Computed values

CoMn (Pm-3m) (uniaxially strained by +4.5% along [001], zero transverse strain) was studied in PBEsol+SOC, where its density of states within about 0.2 eV of the Fermi level equals 0.924 states/eV per atom, its largest spin moment on one atom equals 2.812 μB and its largest orbital moment on one atom, in size equals 0.041 μB.